Compound  Symmetry  Case  measured  Theory  Remark  Result
Pd  -  -  shear modulus 43 GPa (polycrystal, coarse-grained, fully dense), Young's modulus 113 GPa (291 K), C11 227.1 GPa (fcc, 298 K), C12 176 GPa (fcc, 298 K), C44 71.7 GPa (fcc, 298 K)  MACE-MPA-0 (machine-learned potential)  -  Hill shear modulus 46.28 GPa; Young's modulus (Voigt–Reuss–Hill average) 125.1 GPa; stiffness matrix element C11 170.7 GPa; stiffness matrix element C12 125.5 GPa; stiffness matrix element C44 74.47 GPa; maximum zone-centre vibrational frequency of the computational cell 194.3 1/cm
GeSi5P4N4  Pm, #6  -  -  PBE  doubtful: the cell and its end members may not have kept one structure  E_mix (ref. GeSi5N8 and GeSi5P8, both Pm) 242.7 meV per atom
IrCoSi2  P21  neutral Ir vacancy, 32-atom cell, from the pure elements  -  PBEsol  -  ΔEf 1.41 eV
ordered Mg0.4Zn0.6O  R3m, #160  neutral interstitial Mg, supercell size: 30 atoms  Mg0.4Zn0.6O (alloy, wurtzite, P63mc): optical gap 4.35 eV (film, 298 K, approximate, excitonic absorption edge, barrier layers, optical transmittance)  HSE06  -  calculated max. energy gap near EF 1.412 eV; calculated energy gap between occupied and unoccupied states 1.412 eV
AgIn  P-6m2  (11-20) surface, 9.7 Å film  -  WC  -  electronic density of states near the Fermi level (within about 0.2 eV) 0.376 states/eV per atom
YTh3N4  Pm-3m  -  -  PBEsol  -  polycrystalline transverse sound velocity 3.017 km s⁻¹; Debye temperature from elastic constants 394.6 K
GaP(110) surface  -  9.7 Å slab  bulk GaP (F-43m): smallest direct gap 2.89 eV  r2SCAN  -  calculated minimum vertical band gap 1.932 eV
SnIn(010) surface  C2/m, #12  11.5 Å slab  -  PBEsol  -  electronic density of states near the Fermi level (within about 0.2 eV) 0.414 states/eV per atom